DFT results

ωB97M-V/SMD//B3LYP-D4 predicts that the aqueous oxidation of the Si-Si bond of SiH3-SiH3 (a cluster model of silicon) by H2O2 with NH3 (3 additional explicit water molecules, 1 M preassociated etchant, stepwise oxidation) (remark: this method missed its lab check) has a gas-phase electronic term ΔE‡_gas of the Gibbs energy of activation at 25 °C of 47.4 kJ/mol, a ΔΔG‡_solv (continuum model, 25 °C) of -14.5 kJ/mol, a zero-point energy contribution to the Gibbs free energy of activation at 25 °C of 5.1 kJ/mol, a finite-temperature enthalpy correction to the Gibbs free energy barrier (without ZPVE) at 25 °C of 0.8 kJ/mol and a contribution of the entropy of activation to ΔG‡ at 25 °C (−TΔS‡) of 47.4 kJ/mol.

ωB97M-V/SMD//B3LYP-D4 gives the oxidation by aqueous Cl$_2$ of the Si–Si bond in silicon modeled as a Si(SiH$_3$)F$_2$–SiH$_3$ cluster (3 extra explicit H2O, [etchant] = 1 M, multistep oxidation pathway) (remark: this method missed its lab check) a gas-phase electronic term ΔE‡_gas of the Gibbs energy of activation at 25 °C of 30.9 kJ/mol, a ΔΔG‡_solv (continuum model, 25 °C) of -35.5 kJ/mol, a zero-point energy contribution to the Gibbs free energy of activation at 25 °C of 8.6 kJ/mol, a finite-temperature enthalpy correction to the Gibbs free energy barrier (without ZPVE) at 25 °C of -5.7 kJ/mol and a contribution of the entropy of activation to ΔG‡ at 25 °C (−TΔS‡) of 66.3 kJ/mol.

ωB97M-V/SMD//B3LYP-D4 predicts that the reaction SiH$_2$(OH)-Si(OH)$_3$ + H2O (Si-Si cleavage, aqueous, Si cluster model) (3 additional explicit water molecules, pure water, associative mechanism) (remark: this method missed its lab check) has a gas-phase electronic term ΔE‡_gas of the Gibbs energy of activation at 25 °C of 43.3 kJ/mol, a ΔΔG‡_solv (continuum model, 25 °C) of 8.3 kJ/mol, a zero-point energy contribution to the Gibbs free energy of activation at 25 °C of 8.9 kJ/mol, a finite-temperature enthalpy correction to the Gibbs free energy barrier (without ZPVE) at 25 °C of -4.7 kJ/mol and a contribution of the entropy of activation to ΔG‡ at 25 °C (−TΔS‡) of 53.2 kJ/mol.

ωB97M-V/SMD//B3LYP-D4 gives Si–O bond rupture in the Si(NHSiH$_3$)(OSiH$_3$)(OH)-OSiH$_3$ cluster model of silicon oxynitride on acid hydrolysis by H$_3$O⁺ in aqueous medium (explicit solvation by 3 further H2O, 1 mol dm⁻³ etchant, by an associative mechanism) (remark: this method missed its lab check) a gas-phase electronic term ΔE‡_gas of the Gibbs energy of activation at 25 °C of -76.3 kJ/mol, a ΔΔG‡_solv (continuum model, 25 °C) of 57.3 kJ/mol, a zero-point energy contribution to the Gibbs free energy of activation at 25 °C of 15.1 kJ/mol, a finite-temperature enthalpy correction to the Gibbs free energy barrier (without ZPVE) at 25 °C of -3.9 kJ/mol and a contribution of the entropy of activation to ΔG‡ at 25 °C (−TΔS‡) of 63.0 kJ/mol.

ωB97M-V/SMD//B3LYP-D4 predicts that aqueous Ge-Si scission with F⁻ as the etching species (Ge(SiH$_3$)(OH)$_2$-SiH$_3$ cluster for SiGe) (no further explicit waters, etchant at 1 mol/L, associative path) (remark: this method missed its lab check; with so few waters the separated reactants lie too high, so the etchant seems too reactive; ωB97M-V's barriers for Ge and SiGe are far above those from measured etch rates) has a gas-phase electronic term ΔE‡_gas of the Gibbs energy of activation at 25 °C of 101.6 kJ/mol, a ΔΔG‡_solv (continuum model, 25 °C) of 0.9 kJ/mol, a zero-point energy contribution to the Gibbs free energy of activation at 25 °C of -18.4 kJ/mol, a finite-temperature enthalpy correction to the Gibbs free energy barrier (without ZPVE) at 25 °C of -0.2 kJ/mol and a contribution of the entropy of activation to ΔG‡ at 25 °C (−TΔS‡) of -1.4 kJ/mol.

ωB97M-V/SMD//B3LYP-D4 predicts that Si–O bond cleavage in the silicon oxynitride cluster model Si(NH$_2$)(OH)$_2$-OSiH$_3$ by HF together with H$_3$O⁺ in aqueous solution (with 3 extra water molecules treated explicitly, 1 mol L⁻¹ preassembled etchant, via an associative pathway) (remark: this method missed its lab check; probably overstates the barrier, as another protonated group would leave first) has a gas-phase electronic term ΔE‡_gas of the Gibbs energy of activation at 25 °C of -9.3 kJ/mol, a ΔΔG‡_solv (continuum model, 25 °C) of 66.8 kJ/mol, a zero-point energy contribution to the Gibbs free energy of activation at 25 °C of -9.2 kJ/mol, a finite-temperature enthalpy correction to the Gibbs free energy barrier (without ZPVE) at 25 °C of 3.2 kJ/mol and a contribution of the entropy of activation to ΔG‡ at 25 °C (−TΔS‡) of -7.3 kJ/mol.

ωB97M-V/SMD//B3LYP-D4 predicts that the aqueous oxidation of the Si-P bond of SiH2(OH)-PH2 (a cluster model of phosphorus-doped silicon) by H2O2 (3 further explicit waters, etchant at 1 mol/L, multistep oxidation) (remark: this method missed its lab check; leaves out a competing branch in which the oxidant splits) has a gas-phase electronic term ΔE‡_gas of the Gibbs energy of activation at 25 °C of -4.7 kJ/mol, a ΔΔG‡_solv (continuum model, 25 °C) of 55.3 kJ/mol, a zero-point energy contribution to the Gibbs free energy of activation at 25 °C of 3.8 kJ/mol, a finite-temperature enthalpy correction to the Gibbs free energy barrier (without ZPVE) at 25 °C of -2.0 kJ/mol and a contribution of the entropy of activation to ΔG‡ at 25 °C (−TΔS‡) of 53.8 kJ/mol.

ωB97M-V/SMD//B3LYP-D4 gives the breaking of the germanium–germanium bond in GeH(SiH$_3$)$_2$-GeH$_3$ (a molecular model of SiGe) by the HF$_2$⁻ ion in water (direct mechanism with no adduct intermediate, 3 additional explicit waters, etchant concentration 1 mol/L) (remark: this method missed its lab check; ωB97M-V's barriers for Ge and SiGe are far above those from measured etch rates) a gas-phase electronic term ΔE‡_gas of the Gibbs energy of activation at 25 °C of 94.8 kJ/mol, a ΔΔG‡_solv (continuum model, 25 °C) of 25.9 kJ/mol, a zero-point energy contribution to the Gibbs free energy of activation at 25 °C of -2.6 kJ/mol, a finite-temperature enthalpy correction to the Gibbs free energy barrier (without ZPVE) at 25 °C of 6.7 kJ/mol and a contribution of the entropy of activation to ΔG‡ at 25 °C (−TΔS‡) of 36.7 kJ/mol.

ωB97M-V/SMD//B3LYP-D4 gives the aqueous oxidation of the Si-Si bond of Si(GeH3)2(OH)-SiH3 (a cluster model of SiGe) by HO2⁻ (3 extra explicit H2O, [etchant] = 1 M, multistep oxidation pathway) (remark: this method missed its lab check) a gas-phase electronic term ΔE‡_gas of the Gibbs energy of activation at 25 °C of 7.7 kJ/mol, a ΔΔG‡_solv (continuum model, 25 °C) of 33.6 kJ/mol, a zero-point energy contribution to the Gibbs free energy of activation at 25 °C of -3.0 kJ/mol, a finite-temperature enthalpy correction to the Gibbs free energy barrier (without ZPVE) at 25 °C of -2.2 kJ/mol and a contribution of the entropy of activation to ΔG‡ at 25 °C (−TΔS‡) of 8.7 kJ/mol.

ωB97M-V/SMD//B3LYP-D4 gives the aqueous cleavage of the Si-O bond of SiF3-OSiH3 (a cluster model of SiO2) by water (helped by HF) (3 further explicit waters, etchant at 1 mol/L, associative path) (remark: this method missed its lab check) a gas-phase electronic term ΔE‡_gas of the Gibbs energy of activation at 25 °C of 42.1 kJ/mol, a ΔΔG‡_solv (continuum model, 25 °C) of 18.4 kJ/mol, a zero-point energy contribution to the Gibbs free energy of activation at 25 °C of -10.4 kJ/mol, a finite-temperature enthalpy correction to the Gibbs free energy barrier (without ZPVE) at 25 °C of -1.9 kJ/mol and a contribution of the entropy of activation to ΔG‡ at 25 °C (−TΔS‡) of 3.0 kJ/mol.

ωB97M-V/SMD//B3LYP-D4 gives the aqueous cleavage of the Si-O bond of SiF-O at a corner of the cage Si4O6, whose other corners bear H (a cluster model of SiO2) by HF with H3O⁺ (with 3 extra water molecules treated explicitly, 1 mol L⁻¹ preassembled etchant, via an associative pathway) (remark: this method missed its lab check) a gas-phase electronic term ΔE‡_gas of the Gibbs energy of activation at 25 °C of 20.9 kJ/mol, a ΔΔG‡_solv (continuum model, 25 °C) of -35.0 kJ/mol, a zero-point energy contribution to the Gibbs free energy of activation at 25 °C of 5.7 kJ/mol, a finite-temperature enthalpy correction to the Gibbs free energy barrier (without ZPVE) at 25 °C of -0.1 kJ/mol and a contribution of the entropy of activation to ΔG‡ at 25 °C (−TΔS‡) of 56.1 kJ/mol.

ωB97M-V/SMD//B3LYP-D4 gives the cleavage of the Si–Si bond in the Si cluster model SiH$_2$(OH)-SiH$_3$ by HF in water (explicit solvation by 3 further H2O, 1 mol dm⁻³ etchant, by an associative mechanism) (remark: this method missed its lab check) a gas-phase electronic term ΔE‡_gas of the Gibbs energy of activation at 25 °C of 92.9 kJ/mol, a ΔΔG‡_solv (continuum model, 25 °C) of -57.8 kJ/mol, a zero-point energy contribution to the Gibbs free energy of activation at 25 °C of 2.2 kJ/mol, a finite-temperature enthalpy correction to the Gibbs free energy barrier (without ZPVE) at 25 °C of 0.3 kJ/mol and a contribution of the entropy of activation to ΔG‡ at 25 °C (−TΔS‡) of 44.9 kJ/mol.

ωB97M-V/SMD//B3LYP-D4 predicts that the aqueous cleavage of the Si-C bond of SiF3-CH3 (a cluster model of a low-k organosilicate) by OH⁻ (3 further explicit waters, etchant at 1 mol/L, associative path) (remark: this method missed its lab check) has a gas-phase electronic term ΔE‡_gas of the Gibbs energy of activation at 25 °C of 172.5 kJ/mol, a ΔΔG‡_solv (continuum model, 25 °C) of -28.6 kJ/mol, a zero-point energy contribution to the Gibbs free energy of activation at 25 °C of -10.3 kJ/mol, a finite-temperature enthalpy correction to the Gibbs free energy barrier (without ZPVE) at 25 °C of -4.6 kJ/mol and a contribution of the entropy of activation to ΔG‡ at 25 °C (−TΔS‡) of 11.0 kJ/mol.

ωB97M-V/SMD//B3LYP-D4 gives B–O bond breaking by HF$_2$⁻(aq) in the B(OH)$_2$-OSi(OH)$_3$ cluster model of borosilicate glass (explicit solvation by 3 further H2O, 1 mol dm⁻³ etchant, by an associative mechanism) (remark: this method missed its lab check; a lower path may exist) a gas-phase electronic term ΔE‡_gas of the Gibbs energy of activation at 25 °C of -106.8 kJ/mol, a ΔΔG‡_solv (continuum model, 25 °C) of 79.5 kJ/mol, a zero-point energy contribution to the Gibbs free energy of activation at 25 °C of 7.9 kJ/mol, a finite-temperature enthalpy correction to the Gibbs free energy barrier (without ZPVE) at 25 °C of 0.1 kJ/mol and a contribution of the entropy of activation to ΔG‡ at 25 °C (−TΔS‡) of 53.3 kJ/mol.

ωB97M-V/SMD//B3LYP-D4 gives the oxidation of the Si–H bond in the SiGe cluster model Si(GeH$_3$)$_3$–H by HO$_2$⁻ in water (3 extra explicit H2O, [etchant] = 1 M, multistep oxidation pathway) (remark: this method missed its lab check; probably too high, as this functional overestimates saddles with a long O-O bond) a gas-phase electronic term ΔE‡_gas of the Gibbs energy of activation at 25 °C of -49.2 kJ/mol, a ΔΔG‡_solv (continuum model, 25 °C) of 91.8 kJ/mol, a zero-point energy contribution to the Gibbs free energy of activation at 25 °C of -1.2 kJ/mol, a finite-temperature enthalpy correction to the Gibbs free energy barrier (without ZPVE) at 25 °C of 2.4 kJ/mol and a contribution of the entropy of activation to ΔG‡ at 25 °C (−TΔS‡) of 50.4 kJ/mol.

ωB97M-V/SMD//B3LYP-D4 gives the cleavage of the Ge–H bond in the germanium cluster model GeH(GeH$_3$)$_2$–H by HF in aqueous solution (direct mechanism with no adduct intermediate, 4 additional explicit waters, etchant concentration 1 mol/L) (remark: this method missed its lab check; ωB97M-V's barriers for Ge and SiGe are far above those from measured etch rates) a gas-phase electronic term ΔE‡_gas of the Gibbs energy of activation at 25 °C of 113.5 kJ/mol, a ΔΔG‡_solv (continuum model, 25 °C) of -23.4 kJ/mol, a zero-point energy contribution to the Gibbs free energy of activation at 25 °C of -3.0 kJ/mol, a finite-temperature enthalpy correction to the Gibbs free energy barrier (without ZPVE) at 25 °C of 0.2 kJ/mol and a contribution of the entropy of activation to ΔG‡ at 25 °C (−TΔS‡) of 55.5 kJ/mol.

ωB97M-V/SMD//B3LYP-D4 predicts that the aqueous reaction SiF$_3$-NHSiH$_3$ + F⁻ (Si–N cleavage, SiN_x cluster model) (1 further explicit water, etchant at 1 mol/L, associative path) (remark: this method missed its lab check; another path, with a much lower barrier, may be taken instead; with so few waters the separated reactants lie too high, so the etchant seems too reactive; ωB97M-V's Si-N barriers are far below those from measured etch rates) has a gas-phase electronic term ΔE‡_gas of the Gibbs energy of activation at 25 °C of 93.1 kJ/mol, a ΔΔG‡_solv (continuum model, 25 °C) of -27.0 kJ/mol, a zero-point energy contribution to the Gibbs free energy of activation at 25 °C of -4.6 kJ/mol, a finite-temperature enthalpy correction to the Gibbs free energy barrier (without ZPVE) at 25 °C of -6.5 kJ/mol and a contribution of the entropy of activation to ΔG‡ at 25 °C (−TΔS‡) of 15.4 kJ/mol.

ωB97M-V/SMD//B3LYP-D4 predicts that the aqueous H$_2$O$_2$ etch step on an oxidized Sn nitride surface (cluster Sn(OH)$_3$-NHSn(OH)$_3$, Sn-N bond broken, O-O bond kept) (microsolvated by 3 extra waters, 1 mol/L etchant, metal binds the entering ligand first) (remark: this method missed its lab check; a lower path may exist; the metal has fewer neighbors than in many solids, so may react far more easily than its film; the metal may hold too few waters; ωB97M-V's barriers on metals are below measured ones; forms with a further bridge, which can be much lower, were left out) has a gas-phase electronic term ΔE‡_gas of the Gibbs energy of activation at 25 °C of 94.5 kJ/mol, a ΔΔG‡_solv (continuum model, 25 °C) of 7.1 kJ/mol, a zero-point energy contribution to the Gibbs free energy of activation at 25 °C of -1.5 kJ/mol, a finite-temperature enthalpy correction to the Gibbs free energy barrier (without ZPVE) at 25 °C of -1.2 kJ/mol and a contribution of the entropy of activation to ΔG‡ at 25 °C (−TΔS‡) of 2.8 kJ/mol.

ωB97M-V/SMD//B3LYP-D4 gives HCl attack on Si(OH)$_3$-OH in water with cleavage of the Si-O bond (with 3 extra water molecules treated explicitly, 1 mol L⁻¹ preassembled etchant, via an associative pathway) (remark: this method missed its lab check) a gas-phase electronic term ΔE‡_gas of the Gibbs energy of activation at 25 °C of -51.6 kJ/mol, a ΔΔG‡_solv (continuum model, 25 °C) of 63.7 kJ/mol, a zero-point energy contribution to the Gibbs free energy of activation at 25 °C of 10.9 kJ/mol, a finite-temperature enthalpy correction to the Gibbs free energy barrier (without ZPVE) at 25 °C of 2.3 kJ/mol and a contribution of the entropy of activation to ΔG‡ at 25 °C (−TΔS‡) of 46.4 kJ/mol.

ωB97M-V/SMD//B3LYP-D4 predicts that Si nitride Si-N bond cleavage by HF + H$_3$O⁺ (Si(NHSiH$_3$)$_2$(OH)-NHSiH$_3$ cluster, water as solvent) (with 3 extra water molecules treated explicitly, 1 mol L⁻¹ preassembled etchant, via an associative pathway) (remark: this method missed its lab check; ωB97M-V's Si-N barriers are far below those from measured etch rates) has a gas-phase electronic term ΔE‡_gas of the Gibbs energy of activation at 25 °C of -111.7 kJ/mol, a ΔΔG‡_solv (continuum model, 25 °C) of 67.3 kJ/mol, a zero-point energy contribution to the Gibbs free energy of activation at 25 °C of 14.8 kJ/mol, a finite-temperature enthalpy correction to the Gibbs free energy barrier (without ZPVE) at 25 °C of -0.6 kJ/mol and a contribution of the entropy of activation to ΔG‡ at 25 °C (−TΔS‡) of 58.5 kJ/mol.

ωB97M-V/SMD//B3LYP-D4 gives the aqueous cleavage of the Si-O bond of Si(OSiH3)2F-OSiH3 (a cluster model of SiO2) by water (helped by ethylenediamine) (3 further explicit waters, etchant at 1 mol/L, associative path) (remark: this method missed its lab check) a gas-phase electronic term ΔE‡_gas of the Gibbs energy of activation at 25 °C of 83.2 kJ/mol, a ΔΔG‡_solv (continuum model, 25 °C) of -38.9 kJ/mol, a zero-point energy contribution to the Gibbs free energy of activation at 25 °C of -3.7 kJ/mol, a finite-temperature enthalpy correction to the Gibbs free energy barrier (without ZPVE) at 25 °C of -1.9 kJ/mol and a contribution of the entropy of activation to ΔG‡ at 25 °C (−TΔS‡) of 3.5 kJ/mol.

ωB97M-V/SMD//B3LYP-D4 predicts that Si–O bond scission by water in the low-k SiOCH cluster model Si(CH$_3$)(OH)$_2$–OSi(OH)$_3$ under aqueous conditions (3 additional explicit water molecules, pure water, associative mechanism) (remark: this method missed its lab check) has a gas-phase electronic term ΔE‡_gas of the Gibbs energy of activation at 25 °C of 24.3 kJ/mol, a ΔΔG‡_solv (continuum model, 25 °C) of 11.3 kJ/mol, a zero-point energy contribution to the Gibbs free energy of activation at 25 °C of 14.5 kJ/mol, a finite-temperature enthalpy correction to the Gibbs free energy barrier (without ZPVE) at 25 °C of -5.6 kJ/mol and a contribution of the entropy of activation to ΔG‡ at 25 °C (−TΔS‡) of 57.1 kJ/mol.

ωB97M-V/SMD//B3LYP-D4 gives the aqueous cleavage of the Si-O bond of Si(OH)2-O in the ring Si(OH)2O(SiH2O)3 (a cluster model of SiO2) by acid hydrolysis with H3O⁺ (3 further explicit waters, etchant at 1 mol/L, associative path) (remark: this method missed its lab check; probably too high, as the hydronium must stay beside the bond) a gas-phase electronic term ΔE‡_gas of the Gibbs energy of activation at 25 °C of -23.9 kJ/mol, a ΔΔG‡_solv (continuum model, 25 °C) of 44.1 kJ/mol, a zero-point energy contribution to the Gibbs free energy of activation at 25 °C of 4.7 kJ/mol, a finite-temperature enthalpy correction to the Gibbs free energy barrier (without ZPVE) at 25 °C of -5.2 kJ/mol and a contribution of the entropy of activation to ΔG‡ at 25 °C (−TΔS‡) of 69.1 kJ/mol.

ωB97M-V/SMD//B3LYP-D4 gives the reaction of the SiO$_2$ model cluster Si(OSiH$_3$)F$_2$-OSiH$_3$ with OH⁻ and N(CH$_3$)$_4$⁺ in water that breaks the Si–O bond (with 3 extra water molecules treated explicitly, 1 mol L⁻¹ preassembled etchant, via an associative pathway) (remark: this method missed its lab check) a gas-phase electronic term ΔE‡_gas of the Gibbs energy of activation at 25 °C of 68.3 kJ/mol, a ΔΔG‡_solv (continuum model, 25 °C) of -1.3 kJ/mol, a zero-point energy contribution to the Gibbs free energy of activation at 25 °C of -3.2 kJ/mol, a finite-temperature enthalpy correction to the Gibbs free energy barrier (without ZPVE) at 25 °C of -3.0 kJ/mol and a contribution of the entropy of activation to ΔG‡ at 25 °C (−TΔS‡) of 4.8 kJ/mol.

ωB97M-V/SMD//B3LYP-D4 predicts that the aqueous cleavage of the Si-N bond of Si(NHSiH3)2(OH)-NHSiH3 (a cluster model of silicon nitride) by water (helped by ethylenediamine) (3 further explicit waters, etchant at 1 mol/L, associative path) (remark: this method missed its lab check; ωB97M-V's Si-N barriers are far below those from measured etch rates) has a gas-phase electronic term ΔE‡_gas of the Gibbs energy of activation at 25 °C of -17.4 kJ/mol, a ΔΔG‡_solv (continuum model, 25 °C) of 6.7 kJ/mol, a zero-point energy contribution to the Gibbs free energy of activation at 25 °C of 11.0 kJ/mol, a finite-temperature enthalpy correction to the Gibbs free energy barrier (without ZPVE) at 25 °C of -5.4 kJ/mol and a contribution of the entropy of activation to ΔG‡ at 25 °C (−TΔS‡) of 68.5 kJ/mol.

ωB97M-V/SMD//B3LYP-D4 predicts that the aqueous cleavage of the Si-H bond of Si(OSiH3)2(SiH3)-H (a cluster model of silicon's native oxide) by water (3 additional explicit water molecules, pure water, associative mechanism) (remark: this method missed its lab check) has a gas-phase electronic term ΔE‡_gas of the Gibbs energy of activation at 25 °C of 81.8 kJ/mol, a ΔΔG‡_solv (continuum model, 25 °C) of -37.2 kJ/mol, a zero-point energy contribution to the Gibbs free energy of activation at 25 °C of -2.1 kJ/mol, a finite-temperature enthalpy correction to the Gibbs free energy barrier (without ZPVE) at 25 °C of -4.9 kJ/mol and a contribution of the entropy of activation to ΔG‡ at 25 °C (−TΔS‡) of 58.1 kJ/mol.

ωB97M-V/SMD//B3LYP-D4 gives the scission of the Si-N bond of Si(NH$_2$)$_3$-NH$_2$ (a Si3N4 model cluster) by NH$_2$O⁻ in aqueous solution (explicit solvation by 3 further H2O, 1 mol dm⁻³ etchant, by an associative mechanism) (remark: this method missed its lab check; ωB97M-V's Si-N barriers are far below those from measured etch rates) a gas-phase electronic term ΔE‡_gas of the Gibbs energy of activation at 25 °C of -41.0 kJ/mol, a ΔΔG‡_solv (continuum model, 25 °C) of 30.8 kJ/mol, a zero-point energy contribution to the Gibbs free energy of activation at 25 °C of 10.5 kJ/mol, a finite-temperature enthalpy correction to the Gibbs free energy barrier (without ZPVE) at 25 °C of -1.1 kJ/mol and a contribution of the entropy of activation to ΔG‡ at 25 °C (−TΔS‡) of 52.7 kJ/mol.

ωB97M-V/SMD//B3LYP-D4 predicts that the aqueous cleavage of the Si-Si bond of SiH2(OH)-SiH2BH3⁻ (a cluster model of boron-doped silicon) by F⁻ (explicit solvation by 3 further H2O, 1 mol dm⁻³ etchant, by an associative mechanism) (remark: this method missed its lab check; continuum solvation is poor at so high a charge) has a gas-phase electronic term ΔE‡_gas of the Gibbs energy of activation at 25 °C of 292.4 kJ/mol, a ΔΔG‡_solv (continuum model, 25 °C) of -227.6 kJ/mol, a zero-point energy contribution to the Gibbs free energy of activation at 25 °C of 0.6 kJ/mol, a finite-temperature enthalpy correction to the Gibbs free energy barrier (without ZPVE) at 25 °C of -5.7 kJ/mol and a contribution of the entropy of activation to ΔG‡ at 25 °C (−TΔS‡) of 66.4 kJ/mol.

ωB97M-V/SMD//B3LYP-D4 gives the aqueous oxidation of the Si-Si bond of SiH2(OH)-Si(SiH3)(GeH3)2 (a cluster model of SiGe) by HO2⁻ (3 extra explicit H2O, [etchant] = 1 M, multistep oxidation pathway) (remark: this method missed its lab check) a gas-phase electronic term ΔE‡_gas of the Gibbs energy of activation at 25 °C of -9.9 kJ/mol, a ΔΔG‡_solv (continuum model, 25 °C) of 36.5 kJ/mol, a zero-point energy contribution to the Gibbs free energy of activation at 25 °C of -1.8 kJ/mol, a finite-temperature enthalpy correction to the Gibbs free energy barrier (without ZPVE) at 25 °C of -0.8 kJ/mol and a contribution of the entropy of activation to ΔG‡ at 25 °C (−TΔS‡) of 3.9 kJ/mol.

ωB97M-V/SMD//B3LYP-D4 gives H$_2$F$_3$⁻-mediated Si–O bond scission in the SiO$_2$ model cluster Si(OH)$_2$F-OSiH$_3$ in water (explicit solvation by 3 further H2O, 1 mol dm⁻³ etchant, by an associative mechanism) (remark: this method missed its lab check) a gas-phase electronic term ΔE‡_gas of the Gibbs energy of activation at 25 °C of -85.0 kJ/mol, a ΔΔG‡_solv (continuum model, 25 °C) of 39.5 kJ/mol, a zero-point energy contribution to the Gibbs free energy of activation at 25 °C of 15.7 kJ/mol, a finite-temperature enthalpy correction to the Gibbs free energy barrier (without ZPVE) at 25 °C of -4.5 kJ/mol and a contribution of the entropy of activation to ΔG‡ at 25 °C (−TΔS‡) of 66.1 kJ/mol.

ωB97M-V/SMD//B3LYP-D4 predicts that the aqueous cleavage of the Si-Si bond of SiH2(SiH3)-SiH3 (a cluster model of silicon) by F⁻ (3 further explicit waters, etchant at 1 mol/L, associative path) (remark: this method missed its lab check; rough, as its top isn't a saddle) has a gas-phase electronic term ΔE‡_gas of the Gibbs energy of activation at 25 °C of -15.0 kJ/mol, a ΔΔG‡_solv (continuum model, 25 °C) of 56.9 kJ/mol, a zero-point energy contribution to the Gibbs free energy of activation at 25 °C of 3.7 kJ/mol, a finite-temperature enthalpy correction to the Gibbs free energy barrier (without ZPVE) at 25 °C of 0.1 kJ/mol and a contribution of the entropy of activation to ΔG‡ at 25 °C (−TΔS‡) of 52.5 kJ/mol.

ωB97M-V/SMD//B3LYP-D4 gives the aqueous cleavage of the Si-As bond of Si(OH)3-AsH2 (a cluster model of arsenic-doped silicon) by F⁻ (explicit solvation by 3 further H2O, 1 mol dm⁻³ etchant, by an associative mechanism) (remark: this method missed its lab check) a gas-phase electronic term ΔE‡_gas of the Gibbs energy of activation at 25 °C of -131.3 kJ/mol, a ΔΔG‡_solv (continuum model, 25 °C) of 91.5 kJ/mol, a zero-point energy contribution to the Gibbs free energy of activation at 25 °C of 16.8 kJ/mol, a finite-temperature enthalpy correction to the Gibbs free energy barrier (without ZPVE) at 25 °C of -5.2 kJ/mol and a contribution of the entropy of activation to ΔG‡ at 25 °C (−TΔS‡) of 67.0 kJ/mol.